| Crystal | Case | Functional | Remark | Result |
|---|---|---|---|---|
| (0001) surface of β-Si<sub>3</sub>N<sub>4</sub> covered by 6.0 NH<sub>2</sub> and 6.0 NH per nm² | reaction N-AlMeCl* + NH3 → N-AlCl(NH2)* + CH4 (co-reactant's ligand exchange; following N-H* + AlMe2Cl → N-AlMeCl* + CH4; the grafted Al is bonded to one N and two NH2 of the surface), slab model with a 1.50 nm² lateral cell | transition-state theory on r2SCAN+rVV10 | this method missed its lab check on barriers | log10 of the reaction rate per free site in s⁻¹ from the gas at 1 Torr and 100 °C -9.9; log10 of the reaction rate per free site in s⁻¹ from the gas at 1 Torr and 200 °C -7.0; log10 of the reaction rate per free site in s⁻¹ from the gas at 1 Torr and 300 °C -5.2; log10 of the reaction rate per free site in s⁻¹ from the gas at 1 Torr and 400 °C -3.8; log10 k<sub>ads</sub>→TS (k in s⁻¹) at 100 °C -5.0; log10 k<sub>ads</sub>→TS (k in s⁻¹) at 200 °C -1.2 |
| H-passivated Si<sub>0.25</sub>Ge<sub>0.75</sub>(001)-2×1, except at the reaction site, pseudomorphic to Si with −3.0% in-plane strain | reaction Si2H6(g) → SiH3* + SiH3* (dissociative adsorption) at the two atoms of one dimer (bare Si and bare Si), slab model with a 2.36 nm² lateral cell | transition-state theory on rev-vdW-DF2//r2SCAN+rVV10 | r2SCAN+rVV10 missed its lab check on barriers; one random arrangement of the alloy | log10 of the reaction rate per free site in s⁻¹ from the gas at 1 Torr and 300 °C 0.8; log10 of the reaction rate per free site in s⁻¹ from the gas at 1 Torr and 400 °C 0.9; log10 of the reaction rate per free site in s⁻¹ from the gas at 1 Torr and 500 °C 1.0; log10 k<sub>ads</sub>→TS (k in s⁻¹) at 300 °C 8.0; log10 k<sub>ads</sub>→TS (k in s⁻¹) at 400 °C 8.6; log10 k<sub>ads</sub>→TS (k in s⁻¹) at 500 °C 9.0 |
| Si(100)-(2×1), with one Cl on each dimer atom | etch step (*Si)2(*SiCl)Si• + CH3F(g) → (*Si)2(*SiCl)SiF + CH3(g) (the dangling bond taking F from CH3F), 1.18 nm² cell | transition-state theory on r2SCAN+rVV10 | this method missed its lab check on barriers; semilocal DFT tends to lower or remove radicals' barriers | log10 of the reaction rate per free site in s⁻¹ from the gas phase at 1 Torr and 25 °C -2.0; log10 of the reaction rate per free site in s⁻¹ from the gas phase at 1 Torr and 250 °C 0.3; log10 of the reaction rate per free site in s⁻¹ from the gas phase at 1 Torr and 600 °C 1.9; log10 of the elementary-step rate constant in s⁻¹ from the adsorbed state at T = 25 °C 4.2; log10 of the elementary-step rate constant in s⁻¹ from the adsorbed state at T = 250 °C 7.6 |
| low-cristobalite SiO<sub>2</sub>(101) with 4.9 single silanol groups per square nanometre | reaction O-SiMe2(NMe2)* + H2 → O-SiHMe2* + HNMe2 (co-reactant's ligand exchange; following O-H* + SiMe2(NMe2)2 → O-SiMe2(NMe2)* + HNMe2; the grafted Si is bonded to one O of the surface), slab model with a 1.63 nm² lateral cell | transition-state theory on RPBE//r2SCAN+rVV10 | r2SCAN+rVV10 missed its lab check on barriers | log10 of the reaction rate per free site in s⁻¹ from the gas at 1 Torr and 100 °C -25.7; log10 of the reaction rate per free site in s⁻¹ from the gas at 1 Torr and 200 °C -19.5; log10 of the reaction rate per free site in s⁻¹ from the gas at 1 Torr and 300 °C -15.5; log10 of the reaction rate per free site in s⁻¹ from the gas at 1 Torr and 400 °C -12.6 |
| H-terminated GaN(0001) | reaction GaH(g) + H* → GaH2* (insertion in a surface bond) at a surface Ga atom, 0.75 ML H coverage, 1.05 nm² surface cell | transition-state theory on ωB97M-V//r2SCAN+rVV10 | not checked against measurements | log10 of the reaction rate per free site in s⁻¹ from the gas at 1 Torr and 900 °C 4.3; log10 of the reaction rate per free site in s⁻¹ from the gas at 1 Torr and 1100 °C 4.2; log10 k<sub>ads</sub>→TS (k in s⁻¹) at 700 °C 3.8; log10 k<sub>ads</sub>→TS (k in s⁻¹) at 900 °C 5.4; log10 k<sub>ads</sub>→TS (k in s⁻¹) at 1100 °C 6.6 |
| 2×1-reconstructed Si(001) with rebonded SB steps, otherwise H-terminated | reaction Si2H6(g) → Si2H5* + H* (dissociative adsorption; Si2H5 goes to the Ge atom and H to the Si atom) at two neighbouring rebonded atoms at a step's foot (bare Si and bare Ge), slab model with a 4.73 nm² lateral cell | transition-state theory on r2SCAN+rVV10 | this method missed its lab check on barriers | log10 of the reaction rate per free site in s⁻¹ from the gas at 1 Torr and 400 °C 4.7; log10 of the reaction rate per free site in s⁻¹ from the gas at 1 Torr and 600 °C 4.1; log10 of the reaction rate per free site in s⁻¹ from the gas at 1 Torr and 800 °C 3.8; log10 of the reaction rate per free site in s⁻¹ from the gas at 1 Torr and 1000 °C 3.6; log10 k<sub>ads</sub>→TS (k in s⁻¹) at 400 °C 11.8; log10 k<sub>ads</sub>→TS (k in s⁻¹) at 600 °C 11.9 |
| hydroxylated α-Al<sub>2</sub>O<sub>3</sub>(0001) with 15.3 bridging OH/nm² | reaction O-H* + SiHCl3 → O-SiHCl2* + HCl (first ligand exchange), slab model with a 1.37 nm² lateral cell | transition-state theory on r2SCAN+rVV10 | this method missed its lab check on barriers | log10 of the reaction rate per free site in s⁻¹ from the gas at 1 Torr and 100 °C -1.1; log10 of the reaction rate per free site in s⁻¹ from the gas at 1 Torr and 200 °C -0.7; log10 of the reaction rate per free site in s⁻¹ from the gas at 1 Torr and 300 °C -0.5; log10 of the reaction rate per free site in s⁻¹ from the gas at 1 Torr and 400 °C -0.2; log10 k<sub>ads</sub>→TS (k in s⁻¹) at 100 °C 4.7; log10 k<sub>ads</sub>→TS (k in s⁻¹) at 200 °C 6.2 |
| bare germanium (001) wafer surface, 2×1 reconstructed | reaction AsH3(g) → AsH2* + H* (dissociative adsorption) at the two atoms of one dimer (bare Ge and bare Ge), slab model with a 2.56 nm² lateral cell | transition-state theory on HSE06-D3(BJ)//r2SCAN+rVV10 | r2SCAN+rVV10 missed its lab check on barriers | log10 of the reaction rate per free site in s⁻¹ from the gas at 1 Torr and 300 °C 3.6; log10 of the reaction rate per free site in s⁻¹ from the gas at 1 Torr and 400 °C 3.4; log10 of the reaction rate per free site in s⁻¹ from the gas at 1 Torr and 500 °C 3.3; log10 k<sub>ads</sub>→TS (k in s⁻¹) at 300 °C 6.0; log10 k<sub>ads</sub>→TS (k in s⁻¹) at 400 °C 7.0; log10 k<sub>ads</sub>→TS (k in s⁻¹) at 500 °C 7.7 |
| otherwise H-terminated 4H-SiC(000-1) | reaction SiHCl3(g) → SiHCl2* + Cl* (dissociative adsorption) at two neighbouring top atoms (bare C and bare C), slab model with a 0.98 nm² lateral cell | transition-state theory on r2SCAN+rVV10 | this method missed its lab check on barriers; a spin crossing wasn't calculated; its electronic state is in doubt | log10 of the reaction rate per free site in s⁻¹ from the gas at 1 Torr and 1100 °C 0.4; log10 of the reaction rate per free site in s⁻¹ from the gas at 1 Torr and 1350 °C 0.7; log10 of the reaction rate per free site in s⁻¹ from the gas at 1 Torr and 1600 °C 1.0; log10 k<sub>ads</sub>→TS (k in s⁻¹) at 1100 °C 9.6 |
| Cl-terminated (-111) surface of monoclinic HfO<sub>2</sub> with 9.2 Cl atoms per nm² | ligand transfer Cl* + Hacac → acac* + HCl, which hands acac to a top Hf atom (originally bonded to 4 O and 3 Cl), periodic surface cell, 1.31 nm² in area | transition-state theory on ωB97M-V//r2SCAN+rVV10 | r2SCAN+rVV10 missed its lab check on barriers; a higher saddle may lie on the way; a lower path may exist; includes the strain of a crowded layer | log10 of the reaction rate per free site (s⁻¹) from the gas at 1 Torr and 150 °C -9.5; log10 of the reaction rate per free site (s⁻¹) from the gas at 1 Torr and 250 °C -7.7; log10 of the reaction rate per free site (s⁻¹) from the gas at 1 Torr and 350 °C -6.4; log10 k<sub>ads</sub>→TS (s⁻¹) at 150 °C, adsorbed state as reactant -4.0; log10 k<sub>ads</sub>→TS (s⁻¹) at 250 °C, adsorbed state as reactant -0.9; log10 k<sub>ads</sub>→TS (s⁻¹) at 350 °C, adsorbed state as reactant 1.2 |
| Si<sub>0.75</sub>Ge<sub>0.25</sub>(001)-2×1 with co-adsorbed H on surrounding sites | reaction SiH2Cl2(g) → SiH2Cl* + Cl* (dissociative adsorption) at the two atoms of one dimer (bare Si and bare Si), slab model with a 2.41 nm² lateral cell | transition-state theory on rev-vdW-DF2//r2SCAN+rVV10 | r2SCAN+rVV10 missed its lab check on barriers; one random arrangement of the alloy | log10 of the reaction rate per free site in s⁻¹ from the gas at 1 Torr and 400 °C 2.8; log10 of the reaction rate per free site in s⁻¹ from the gas at 1 Torr and 600 °C 2.5; log10 of the reaction rate per free site in s⁻¹ from the gas at 1 Torr and 800 °C 2.4; log10 of the reaction rate per free site in s⁻¹ from the gas at 1 Torr and 1000 °C 2.3; log10 k<sub>ads</sub>→TS (k in s⁻¹) at 400 °C 11.1; log10 k<sub>ads</sub>→TS (k in s⁻¹) at 600 °C 11.3 |